Relaxed structures from a DFT study of Nb on Hf's site next to Sc on Hf's site in HfO2 (P21/c)

They can include metastable forms and reference structures, such as a clean host or a free molecule. Learned potentials proposed many of the starting structures, and made any amorphous part.

A periodic cell (Hf46NbO96Sc), relaxed in r2SCAN:
144
Lattice="-4.2421 10.3633 -5.2226 4.2421 10.3633 5.2226 11.0983 -5.1817 -5.2226" pbc="T T T"
Hf 7.753 7.572 -8.934
O 6.181 6.429 -7.931
O 6.706 3.995 -7.662
O 6.669 9.097 -7.721
O 8.482 1.736 -7.014
O 8.432 6.829 -6.987
O 3.377 6.907 -7.023
Hf 5.088 7.999 -6.755
Hf 5.105 2.812 -6.734
Hf -0.03 7.986 -6.744
Hf 7.305 0.216 -6.312
Hf 2.198 5.4 -6.309
Nb 7.341 5.439 -6.334
Hf 2.194 10.585 -6.308
Hf 7.337 10.566 -6.304
O 8.951 4.344 -6.06
O 9.033 -0.857 -6.041
O 3.923 4.316 -6.032
O -1.197 9.5 -6.033
O 3.918 9.504 -6.04
O 9.027 9.493 -6.018
O 5.796 6.479 -5.389
O 10.849 -3.842 -5.332
O 5.738 1.34 -5.331
O 10.85 1.33 -5.34
O 0.631 6.518 -5.33
O 10.851 6.497 -5.314
O 0.619 11.698 -5.335
O 5.744 11.697 -5.333
O 10.852 11.699 -5.339
O 6.248 3.858 -5.113
O 1.117 9.031 -5.107
O 6.214 9.01 -5.109
O 8.018 6.017 -4.454
O 8.047 0.859 -4.409
O 2.954 6.057 -4.418
O -2.183 11.225 -4.399
O 2.935 11.231 -4.412
O 8.05 11.225 -4.4
Hf 9.778 10.131 -4.156
Hf 9.772 -0.214 -4.138
Hf 4.661 4.951 -4.136
Hf 9.783 4.981 -4.131
Hf -0.448 10.153 -4.127
Hf 4.655 10.157 -4.136
Hf 9.772 15.337 -4.139
Hf 6.884 2.378 -3.699
Hf 11.984 2.37 -3.701
Hf 1.764 7.56 -3.699
Hf 6.875 7.565 -3.697
Hf 11.977 7.559 -3.718
Hf 1.745 12.743 -3.684
Hf 6.886 12.738 -3.696
Hf 12.001 12.725 -3.706
O 8.603 -1.733 -3.427
O 3.486 3.455 -3.423
O 8.607 3.455 -3.434
O -1.628 8.639 -3.417
O 3.485 8.641 -3.423
O 8.597 8.621 -3.424
O -1.649 13.808 -3.418
O 3.492 13.813 -3.423
O 8.636 13.811 -3.418
O 5.304 1.256 -2.722
O 10.417 1.252 -2.729
O 0.179 6.446 -2.718
O 5.305 6.44 -2.748
O 10.401 6.436 -2.72
O 0.209 11.596 -2.727
O 5.315 11.62 -2.723
O 10.427 11.637 -2.725
O 5.303 16.799 -2.721
O 5.793 -1.259 -2.496
O 0.682 3.931 -2.5
O 5.797 3.924 -2.501
O 10.912 3.932 -2.503
O 0.681 9.096 -2.491
O 5.8 9.105 -2.498
O 10.898 9.108 -2.494
O 0.705 14.299 -2.519
O 5.807 14.29 -2.499
O 2.497 1.727 -1.796
O 7.617 1.73 -1.801
O 12.72 1.735 -1.797
O 2.503 6.901 -1.804
O 7.619 6.894 -1.815
O 12.716 6.915 -1.801
O 2.509 12.091 -1.793
O 7.622 12.099 -1.788
O 2.494 17.267 -1.801
Hf -0.899 2.808 -1.532
Hf 4.224 2.806 -1.52
Hf 9.344 2.803 -1.524
Hf -0.89 7.979 -1.533
Hf 4.219 7.994 -1.52
Hf 9.335 7.99 -1.52
Sc -0.868 13.179 -1.52
Hf 4.225 13.174 -1.524
Hf 1.326 0.217 -1.083
Hf 1.331 5.398 -1.086
Hf 6.437 5.395 -1.087
Hf 11.553 5.401 -1.089
Hf 1.31 10.6 -1.091
Hf 6.441 10.584 -1.085
Hf 1.31 15.738 -1.098
O 3.045 4.311 -0.807
O 8.167 4.315 -0.814
O 13.28 4.326 -0.813
O 3.037 9.492 -0.808
O 8.161 9.498 -0.81
O 3.059 14.689 -0.814
O 4.869 6.514 -0.119
O 9.983 6.519 -0.109
O 4.869 11.7 -0.111
O 0.242 3.843 0.109
O 5.358 3.843 0.105
O 10.483 3.846 0.114
O 0.192 9.022 0.099
O 5.358 9.03 0.114
O 10.473 9.032 0.116
O 0.278 14.23 0.13
O 5.367 14.212 0.114
O 0.242 19.391 0.133
O 2.058 6.042 0.816
O 7.181 6.046 0.807
O 12.293 6.046 0.815
O 2.067 11.23 0.812
O 7.178 11.227 0.816
O 2.071 16.418 0.814
Hf 3.778 4.938 1.108
Hf 8.9 4.958 1.088
Hf 3.78 10.145 1.086
Hf 8.899 10.145 1.095
Hf 3.786 15.327 1.086
Hf 5.997 7.548 1.524
Hf 11.11 7.556 1.525
Hf 6 12.735 1.525
O 2.604 8.638 1.799
O 7.724 8.634 1.8
O 2.616 13.814 1.793
O 4.419 6.44 2.496
O 4.429 11.619 2.5
O 4.919 9.107 2.731
Hf 3.351 7.987 3.701

A periodic cell (Hf46NbO96Sc, charge -1, net moment 1 μB), relaxed in r2SCAN:
144
Lattice="-4.2421 10.3633 -5.2226 4.2421 10.3633 5.2226 11.0983 -5.1817 -5.2226" pbc="T T T"
Hf 7.762 7.557 -8.915
O 6.154 6.442 -7.94
O 6.712 3.925 -7.726
O 6.658 9.112 -7.723
O 8.492 1.702 -7.034
O 3.366 6.914 -7.016
O 8.424 6.895 -7.024
Hf 5.122 2.835 -6.743
Hf -0.03 7.985 -6.746
Hf 5.099 7.986 -6.747
Hf 7.304 0.215 -6.317
Hf 2.197 5.4 -6.305
Nb 7.324 5.435 -6.303
Hf 2.196 10.583 -6.305
Hf 7.333 10.571 -6.305
O 9.025 -0.872 -6.032
O 3.914 4.319 -6.029
O 8.986 4.282 -6.029
O -1.192 9.501 -6.042
O 3.919 9.501 -6.036
O 9.032 9.515 -6.027
O 10.852 -3.847 -5.335
O 5.74 1.336 -5.338
O 10.848 1.332 -5.338
O 0.625 6.519 -5.334
O 5.738 6.512 -5.327
O 10.856 6.496 -5.314
O 0.621 11.7 -5.338
O 5.739 11.699 -5.332
O 10.85 11.705 -5.337
O 6.231 3.841 -5.101
O 1.118 9.029 -5.106
O 6.225 9.025 -5.109
O 8.049 0.864 -4.414
O 2.935 6.045 -4.405
O 8.02 6.028 -4.424
O -2.176 11.218 -4.413
O 2.932 11.228 -4.408
O 8.049 11.232 -4.4
Hf 9.775 10.129 -4.156
Hf 9.773 -0.219 -4.134
Hf 4.666 4.962 -4.14
Hf 9.774 4.973 -4.148
Hf -0.45 10.147 -4.127
Hf 4.655 10.155 -4.138
Hf 9.786 15.335 -4.126
Hf 6.881 2.375 -3.701
Hf 11.985 2.373 -3.701
Hf 1.759 7.556 -3.694
Hf 6.867 7.561 -3.698
Hf 11.973 7.557 -3.718
Hf 1.739 12.744 -3.682
Hf 6.886 12.739 -3.693
Hf 11.989 12.732 -3.704
O 8.592 -1.725 -3.42
O 3.486 3.453 -3.424
O 8.599 3.456 -3.419
O -1.621 8.629 -3.427
O 3.487 8.635 -3.424
O 8.596 8.626 -3.424
O -1.64 13.816 -3.441
O 3.492 13.81 -3.427
O 8.61 13.831 -3.416
O 5.304 1.257 -2.725
O 10.415 1.26 -2.729
O 0.19 6.43 -2.723
O 5.298 6.439 -2.721
O 10.403 6.437 -2.72
O 0.211 11.591 -2.731
O 5.313 11.622 -2.723
O 10.418 11.62 -2.727
O 5.3 16.799 -2.723
O 5.79 -1.256 -2.495
O 0.683 3.921 -2.496
O 5.796 3.927 -2.498
O 10.91 3.933 -2.502
O 0.683 9.094 -2.491
O 5.797 9.111 -2.498
O 10.902 9.1 -2.492
O 0.708 14.299 -2.522
O 5.8 14.293 -2.497
O 2.499 1.73 -1.797
O 7.615 1.727 -1.796
O 12.718 1.743 -1.795
O 2.499 6.91 -1.794
O 7.612 6.904 -1.802
O 12.722 6.907 -1.803
O 2.509 12.091 -1.794
O 7.626 12.103 -1.791
O 2.492 17.266 -1.802
Hf -0.896 2.806 -1.525
Hf 4.224 2.811 -1.523
Hf 9.342 2.806 -1.523
Hf -0.9 7.987 -1.525
Hf 4.22 7.995 -1.519
Hf 9.336 7.986 -1.523
Sc -0.907 13.163 -1.53
Hf 4.223 13.173 -1.525
Hf 1.327 0.217 -1.088
Hf 1.326 5.397 -1.084
Hf 6.434 5.398 -1.085
Hf 11.555 5.401 -1.088
Hf 1.306 10.598 -1.09
Hf 6.448 10.59 -1.089
Hf 1.304 15.734 -1.094
O 3.051 4.322 -0.816
O 8.164 4.318 -0.812
O 13.278 4.323 -0.809
O 3.043 9.501 -0.812
O 8.164 9.501 -0.813
O 3.056 14.686 -0.819
O 4.869 6.52 -0.11
O 9.981 6.516 -0.11
O 4.873 11.701 -0.114
O 0.239 3.849 0.11
O 5.358 3.844 0.104
O 10.478 3.847 0.114
O 0.23 9.023 0.109
O 5.362 9.031 0.111
O 10.47 9.026 0.118
O 0.275 14.231 0.135
O 5.361 14.211 0.115
O 0.248 19.394 0.108
O 2.059 6.045 0.817
O 7.178 6.043 0.812
O 12.293 6.047 0.816
O 2.075 11.237 0.809
O 7.178 11.225 0.817
O 2.071 16.411 0.806
Hf 3.781 4.942 1.108
Hf 8.899 4.958 1.089
Hf 3.784 10.147 1.082
Hf 8.902 10.146 1.091
Hf 3.78 15.327 1.086
Hf 5.997 7.549 1.525
Hf 11.115 7.553 1.527
Hf 6.003 12.74 1.525
O 2.609 8.641 1.797
O 7.726 8.631 1.794
O 2.615 13.814 1.797
O 4.417 6.441 2.5
O 4.433 11.617 2.498
O 4.924 9.107 2.722
Hf 3.352 7.992 3.7

A periodic cell (Hf46NbO96Sc, charge +1, net moment 1 μB), relaxed in HSEsol:
144
Lattice="-4.2175 10.3054 -5.1754 4.2175 10.3054 5.1754 11.0328 -5.1527 -5.1754" pbc="T T T"
Hf 7.704 7.535 -8.835
O 6.164 6.396 -7.843
O 6.61 9.068 -7.653
O 6.67 3.982 -7.596
O 3.348 6.876 -6.958
O 8.43 1.741 -6.942
O 8.395 6.791 -6.91
Hf 5.076 2.809 -6.667
Hf -0.025 7.943 -6.687
Hf 5.047 7.948 -6.698
Nb 7.303 5.407 -6.268
Hf 2.181 10.524 -6.256
Hf 7.27 0.22 -6.237
Hf 2.178 5.368 -6.249
Hf 7.163 10.561 -6.25
O 8.986 -0.844 -5.988
O 3.903 4.304 -5.98
O 8.901 4.328 -6.012
O -1.188 9.452 -5.977
O 3.911 9.47 -5.994
O 8.883 9.344 -5.933
O 10.787 -3.827 -5.272
O 5.711 1.344 -5.274
O 10.79 1.317 -5.277
O 10.805 6.445 -5.267
O 0.624 6.481 -5.274
O 5.771 6.453 -5.333
O 0.624 11.636 -5.282
O 10.771 11.614 -5.284
O 5.687 11.652 -5.274
O 6.217 3.853 -5.077
O 1.112 8.979 -5.074
O 6.179 8.976 -5.074
O 7.995 0.848 -4.356
O 2.932 6.02 -4.378
O 7.965 5.971 -4.417
O -2.155 11.191 -4.359
O 2.909 11.152 -4.365
O 8 11.16 -4.384
Hf 9.712 -0.216 -4.106
Hf 4.631 4.929 -4.1
Hf 9.728 4.951 -4.101
Hf -0.436 10.097 -4.101
Hf 4.614 10.096 -4.085
Hf 9.759 10.132 -4.063
Hf 9.718 15.254 -4.102
Hf 6.835 2.373 -3.663
Hf 11.916 2.35 -3.67
Hf 1.749 7.514 -3.665
Hf 6.826 7.523 -3.677
Hf 11.909 7.517 -3.688
Hf 1.752 12.678 -3.661
Hf 6.852 12.677 -3.651
Hf 11.945 12.669 -3.665
O 8.567 8.574 -3.489
O 8.559 -1.74 -3.408
O 3.467 3.435 -3.393
O 8.557 3.436 -3.409
O -1.611 8.592 -3.389
O 3.466 8.582 -3.394
O 3.485 13.728 -3.402
O 8.595 13.728 -3.386
O -1.665 13.789 -3.294
O 5.275 1.247 -2.695
O 10.341 1.262 -2.687
O 0.177 6.41 -2.683
O 5.279 6.405 -2.717
O 10.344 6.405 -2.7
O 0.213 11.535 -2.698
O 5.291 11.552 -2.69
O 10.374 11.585 -2.682
O 5.273 16.706 -2.692
O 5.761 -1.25 -2.486
O 0.671 3.905 -2.484
O 5.759 3.907 -2.487
O 10.85 3.907 -2.487
O 0.679 9.047 -2.48
O 5.765 9.049 -2.487
O 10.828 9.074 -2.48
O 0.706 14.205 -2.501
O 5.773 14.21 -2.481
O 12.677 1.631 -1.791
O 2.485 1.715 -1.787
O 7.557 1.743 -1.775
O 2.491 6.854 -1.792
O 7.577 6.881 -1.817
O 12.634 6.884 -1.785
O 2.493 12.026 -1.776
O 7.58 12.039 -1.773
O 2.477 17.178 -1.778
Hf -0.891 2.786 -1.518
Hf 4.203 2.786 -1.511
Hf 9.266 2.818 -1.515
Hf -0.878 7.932 -1.519
Hf 4.199 7.938 -1.508
Hf 9.293 7.936 -1.517
Sc -0.794 13.008 -1.54
Hf 4.207 13.094 -1.509
Hf 1.32 0.22 -1.071
Hf 1.323 5.36 -1.073
Hf 6.396 5.374 -1.081
Hf 11.489 5.367 -1.078
Hf 1.324 10.522 -1.079
Hf 6.405 10.52 -1.078
Hf 1.312 15.645 -1.088
O 3.016 4.261 -0.773
O 8.123 4.325 -0.817
O 13.196 4.282 -0.802
O 3.028 9.432 -0.795
O 8.132 9.456 -0.838
O 3.042 14.606 -0.808
O 4.841 6.476 -0.11
O 9.928 6.491 -0.111
O 4.842 11.63 -0.101
O 0.24 3.815 0.109
O 5.329 3.828 0.095
O 10.414 3.83 0.107
O 0.193 8.962 0.091
O 5.33 8.977 0.106
O 10.412 8.981 0.102
O 5.33 14.132 0.107
O 0.224 14.153 0.107
O 0.24 19.275 0.124
O 2.057 6.016 0.796
O 7.138 6.014 0.797
O 12.217 6.001 0.81
O 2.056 11.157 0.811
O 7.137 11.157 0.802
O 2.042 16.313 0.812
Hf 3.765 4.919 1.097
Hf 8.851 4.94 1.079
Hf 3.766 10.086 1.081
Hf 8.851 10.092 1.075
Hf 3.765 15.241 1.077
Hf 5.968 7.511 1.513
Hf 11.043 7.516 1.508
Hf 5.966 12.663 1.511
O 2.584 8.581 1.797
O 7.685 8.583 1.776
O 2.596 13.733 1.773
O 4.404 6.397 2.484
O 4.406 11.553 2.488
O 4.884 9.054 2.703
Hf 3.337 7.936 3.665

A periodic cell (Hf46NbO96Sc), relaxed in HSEsol:
144
Lattice="-4.2175 10.3054 -5.1754 4.2175 10.3054 5.1754 11.0328 -5.1527 -5.1754" pbc="T T T"
Hf 7.707 7.529 -8.848
O 6.151 6.387 -7.844
O 6.627 9.045 -7.658
O 6.668 3.976 -7.599
O 3.349 6.879 -6.952
O 8.424 1.737 -6.943
O 8.375 6.794 -6.914
Hf 5.078 2.796 -6.676
Hf -0.029 7.94 -6.685
Hf 5.059 7.952 -6.695
Hf 7.26 0.213 -6.252
Nb 7.296 5.409 -6.274
Hf 2.183 5.367 -6.249
Hf 2.18 10.525 -6.249
Hf 7.292 10.505 -6.245
O 8.987 -0.841 -5.994
O 3.908 4.303 -5.986
O 8.896 4.33 -6.014
O 8.98 9.447 -5.972
O -1.183 9.458 -5.986
O 3.903 9.463 -5.993
O 10.786 -3.82 -5.274
O 5.707 1.336 -5.274
O 10.787 1.325 -5.283
O 5.767 6.443 -5.333
O 0.629 6.482 -5.274
O 10.786 6.463 -5.261
O 0.617 11.634 -5.28
O 5.713 11.632 -5.276
O 10.79 11.635 -5.282
O 6.216 3.843 -5.079
O 1.108 8.979 -5.069
O 6.176 8.96 -5.07
O 7.993 0.843 -4.362
O 2.93 6.013 -4.371
O 7.96 5.971 -4.415
O 7.996 11.15 -4.353
O -2.178 11.15 -4.353
O 2.91 11.158 -4.365
Hf 9.716 -0.212 -4.102
Hf 4.636 4.927 -4.102
Hf 9.724 4.957 -4.098
Hf -0.444 10.098 -4.092
Hf 4.629 10.102 -4.101
Hf 9.722 10.075 -4.121
Hf 9.717 15.253 -4.102
Hf 6.842 2.368 -3.664
Hf 11.911 2.36 -3.665
Hf 1.752 7.519 -3.663
Hf 6.833 7.525 -3.662
Hf 11.905 7.519 -3.682
Hf 6.846 12.668 -3.661
Hf 11.928 12.656 -3.67
Hf 1.733 12.674 -3.648
O 8.56 -1.736 -3.404
O 3.473 3.425 -3.401
O 8.564 3.425 -3.411
O -1.612 8.58 -3.394
O 3.472 8.581 -3.4
O 8.553 8.56 -3.4
O -1.633 13.719 -3.391
O 3.477 13.726 -3.399
O 8.594 13.721 -3.396
O 5.275 1.249 -2.69
O 10.358 1.244 -2.696
O 0.179 6.41 -2.685
O 5.276 6.403 -2.715
O 10.341 6.399 -2.689
O 0.207 11.532 -2.694
O 5.286 11.555 -2.69
O 10.367 11.57 -2.693
O 5.273 16.704 -2.688
O 5.758 -1.25 -2.481
O 0.676 3.909 -2.485
O 5.761 3.903 -2.488
O 10.846 3.911 -2.489
O 0.674 9.047 -2.477
O 5.764 9.055 -2.483
O 10.832 9.058 -2.479
O 0.696 14.218 -2.502
O 5.771 14.211 -2.485
O 2.475 1.729 -1.773
O 7.566 1.732 -1.779
O 12.637 1.737 -1.773
O 2.481 6.874 -1.78
O 7.569 6.864 -1.794
O 12.634 6.888 -1.776
O 2.488 12.033 -1.77
O 7.571 12.043 -1.765
O 2.472 17.181 -1.777
Hf -0.892 2.79 -1.519
Hf 4.2 2.789 -1.509
Hf 9.291 2.785 -1.512
Hf -0.886 7.934 -1.521
Hf 4.196 7.947 -1.508
Hf 9.282 7.943 -1.508
Sc -0.865 13.101 -1.51
Hf 4.202 13.099 -1.512
Hf 1.317 0.214 -1.072
Hf 1.321 5.366 -1.073
Hf 6.397 5.363 -1.075
Hf 11.485 5.369 -1.077
Hf 1.301 10.539 -1.079
Hf 6.403 10.523 -1.074
Hf 1.3 15.648 -1.085
O 3.034 4.297 -0.806
O 8.126 4.302 -0.814
O 13.21 4.313 -0.812
O 3.025 9.45 -0.808
O 8.121 9.456 -0.81
O 3.048 14.618 -0.814
O 4.841 6.478 -0.11
O 9.927 6.483 -0.1
O 4.842 11.635 -0.102
O 0.239 3.82 0.102
O 5.324 3.821 0.096
O 10.419 3.823 0.105
O 0.186 8.973 0.09
O 5.325 8.979 0.104
O 10.41 8.981 0.108
O 0.273 14.148 0.121
O 5.333 14.132 0.105
O 0.239 19.282 0.123
O 2.038 5.997 0.817
O 7.133 6.003 0.806
O 12.214 6 0.817
O 2.047 11.156 0.813
O 7.129 11.154 0.816
O 2.051 16.315 0.814
Hf 3.756 4.912 1.097
Hf 8.849 4.932 1.076
Hf 3.76 10.09 1.074
Hf 8.848 10.091 1.083
Hf 3.764 15.243 1.074
Hf 5.961 7.508 1.512
Hf 11.044 7.515 1.513
Hf 5.963 12.667 1.513
O 2.595 8.578 1.775
O 7.685 8.575 1.776
O 2.608 13.725 1.769
O 4.395 6.402 2.482
O 4.405 11.554 2.487
O 4.888 9.057 2.698
Hf 3.332 7.94 3.665

A periodic cell (Hf46NbO96Sc, charge -1, net moment 1 μB), relaxed in HSEsol:
144
Lattice="-4.2175 10.3054 -5.1754 4.2175 10.3054 5.1754 11.0328 -5.1527 -5.1754" pbc="T T T"
Hf 7.715 7.515 -8.829
O 6.125 6.402 -7.856
O 6.668 3.909 -7.66
O 6.617 9.061 -7.66
O 8.434 1.706 -6.962
O 8.371 6.861 -6.951
O 3.339 6.886 -6.945
Hf 5.093 2.817 -6.685
Hf -0.029 7.938 -6.687
Hf 5.07 7.939 -6.688
Hf 7.26 0.212 -6.257
Hf 2.182 5.368 -6.246
Nb 7.279 5.405 -6.244
Hf 2.182 10.522 -6.247
Hf 7.289 10.509 -6.247
O 8.979 -0.855 -5.986
O 3.897 4.304 -5.983
O 8.938 4.272 -5.984
O -1.178 9.46 -5.995
O 3.903 9.459 -5.989
O 8.986 9.47 -5.981
O 10.789 -3.824 -5.277
O 5.708 1.331 -5.281
O 10.785 1.327 -5.281
O 0.623 6.484 -5.277
O 5.707 6.474 -5.274
O 10.793 6.462 -5.26
O 0.619 11.636 -5.282
O 5.708 11.635 -5.276
O 10.787 11.641 -5.281
O 6.196 3.823 -5.066
O 1.109 8.977 -5.068
O 6.186 8.973 -5.071
O 7.994 0.848 -4.366
O 2.911 6 -4.359
O 7.964 5.983 -4.382
O -2.17 11.145 -4.367
O 2.908 11.154 -4.361
O 7.995 11.156 -4.353
Hf 9.717 -0.216 -4.099
Hf 4.641 4.937 -4.106
Hf 9.716 4.948 -4.115
Hf -0.446 10.093 -4.091
Hf 4.629 10.099 -4.102
Hf 9.72 10.074 -4.12
Hf 9.73 15.251 -4.089
Hf 6.839 2.366 -3.666
Hf 11.912 2.363 -3.665
Hf 1.747 7.515 -3.659
Hf 6.826 7.52 -3.664
Hf 11.901 7.517 -3.683
Hf 6.844 12.669 -3.659
Hf 11.917 12.664 -3.668
Hf 1.727 12.674 -3.646
O 8.55 -1.728 -3.398
O 3.472 3.423 -3.401
O 8.556 3.426 -3.396
O -1.605 8.57 -3.404
O 3.473 8.576 -3.401
O 8.551 8.566 -3.399
O -1.623 13.726 -3.415
O 3.477 13.722 -3.403
O 8.567 13.74 -3.394
O 5.275 1.249 -2.692
O 10.356 1.251 -2.696
O 0.19 6.394 -2.689
O 5.269 6.402 -2.69
O 10.343 6.4 -2.688
O 0.21 11.527 -2.698
O 5.283 11.556 -2.69
O 10.358 11.555 -2.694
O 5.27 16.704 -2.69
O 5.755 -1.248 -2.481
O 0.677 3.901 -2.482
O 5.76 3.906 -2.484
O 10.844 3.912 -2.487
O 0.676 9.044 -2.476
O 5.761 9.061 -2.483
O 10.836 9.051 -2.477
O 0.699 14.218 -2.505
O 5.764 14.213 -2.483
O 2.477 1.732 -1.774
O 7.564 1.729 -1.774
O 12.636 1.745 -1.771
O 2.477 6.882 -1.771
O 7.561 6.875 -1.78
O 12.639 6.881 -1.779
O 2.488 12.033 -1.771
O 7.574 12.045 -1.768
O 2.471 17.181 -1.778
Hf -0.889 2.789 -1.513
Hf 4.2 2.794 -1.511
Hf 9.289 2.789 -1.512
Hf -0.895 7.943 -1.513
Hf 4.197 7.948 -1.507
Hf 9.282 7.939 -1.511
Sc -0.903 13.086 -1.52
Hf 4.199 13.098 -1.513
Hf 1.318 0.214 -1.076
Hf 1.316 5.365 -1.072
Hf 6.394 5.366 -1.073
Hf 11.487 5.368 -1.076
Hf 1.298 10.537 -1.078
Hf 6.409 10.528 -1.078
Hf 1.294 15.644 -1.082
O 3.04 4.309 -0.816
O 8.123 4.305 -0.812
O 13.208 4.311 -0.809
O 3.032 9.458 -0.812
O 8.123 9.458 -0.812
O 3.045 14.616 -0.819
O 4.841 6.484 -0.101
O 9.924 6.48 -0.101
O 4.846 11.637 -0.104
O 0.236 3.826 0.102
O 5.325 3.822 0.096
O 10.414 3.824 0.105
O 0.226 8.973 0.099
O 5.329 8.979 0.102
O 10.407 8.975 0.109
O 0.27 14.149 0.126
O 5.327 14.131 0.106
O 0.245 19.284 0.1
O 2.04 6 0.818
O 7.13 5.999 0.812
O 12.214 6.001 0.817
O 2.056 11.163 0.81
O 7.129 11.151 0.817
O 2.051 16.308 0.807
Hf 3.759 4.915 1.097
Hf 8.848 4.932 1.077
Hf 3.763 10.093 1.07
Hf 8.851 10.091 1.079
Hf 3.758 15.244 1.075
Hf 5.96 7.509 1.514
Hf 11.049 7.513 1.515
Hf 5.966 12.671 1.513
O 2.601 8.581 1.774
O 7.688 8.572 1.771
O 2.607 13.725 1.773
O 4.394 6.404 2.485
O 4.408 11.552 2.484
O 4.893 9.057 2.689
Hf 3.333 7.945 3.665
